Q: What does ωB97X-D3(BJ) give for gaseous Me2S⁺ (doublet, cation of: dimethyl sulfide)?
A: The Hirshfeld group charge of each CH3 is 0.26 e, the Hirshfeld atomic charge of S is 0.48 e, the Hirshfeld N_α − N_β for each CH3 group is 0.10 and the spin population (Hirshfeld) of the sulfur atom is 0.80.

Task: estimate the ωB97X-D3(BJ) result for gaseous Me2O (name: dimethyl ether).
Answer: Hirshfeld group charge of each CH3 0.09 e and Hirshfeld atomic charge of O -0.19 e

Task: estimate the ωB97X-D3(BJ) result for gaseous APTES⁺ (doublet, cation of: (3-aminopropyl)triethoxysilane).
Answer: Hirshfeld group charge of each CH3 0.05 e, Hirshfeld ρ_s(NH2 group) 0.74, minimum Hirshfeld spin population on a single CH2 group 0.00, highest Hirshfeld spin density on any one CH2 group 0.10, spin population (Hirshfeld) of the silicon atom 0.00 and minimum Hirshfeld atomic spin population ρ_s(O) 0.00